Simulation summary

Q: What does r2SCAN on r2SCAN+rVV10 geometries give for a surface O atom (bonded to H and 2 Al, and to Ti of the adsorbate; donating 2 H bonds to O; 0.1 Å above the adsorbate-free surface's top heavy atom) beside intact adsorbed Ti(OiPr)4 on hydroxylated α-Al2O3(0001), with 15.3 bridging OH per nm² (coverage 0.73 per nm²)?
A: The Bader charge of O (ground state) is -1.49 e and the Bader charge of O (with the core hole, counting its charge) is -0.94 e.

Q: What does r2SCAN on r2SCAN+rVV10 geometries give for a surface O atom (bonded to H and Si, and to Ga of the adsorbate; donating an H bond to O; 0.1 Å below the adsorbate-free surface's top heavy atom) beside intact adsorbed GaCl3 on amorphous SiO2 with 4.1 OH groups/nm² (coverage 0.69 per nm²) (remark: one small patch, and a learned potential made the glass; the surface is metastable, as it has a lower form)?
A: The Bader charge of O (ground state) is -1.49 e and the Bader charge of O (with the core hole, counting its charge) is -0.88 e.